DFT results

HSE06 hybrid DFT predicts that substitutional germanium (Ge_Hf) near the interface in an amorphous HfO2-on-SiO2 stack, both layers amorphous (0.1 Å from interface 2 in a-HfO2, coordinated by 7 O) (remark: one site in one model; a metastable level; the glass itself may hold the carrier; not converged with the cell's size; this method missed its lab check) has a (+1/0) charge transition level above the VBM of amorphous HfO2 of 0.02 eV, a separation between the amorphous HfO2 conduction-band edge and the +1/0 trap level, E_C − E_t of 5.54 eV, a (+1/0) charge transition level above the VBM of amorphous SiO2 of 0.48 eV and a separation between the amorphous SiO2 conduction-band edge and the +1/0 trap level, E_C − E_t of 6.99 eV.
HISS gives an O vacancy near the interface of amorphous HfO2 on amorphous Al2O3 (3.0 Å into the amorphous HfO2 from interface 1, at a site bonded to 3 Hf) (remark: one site in one model; a metastable level in HSE06; the same calculation in HSE06 missed its lab check) a (+1/0) charge transition level above the VBM of amorphous HfO2 of 4.48 eV.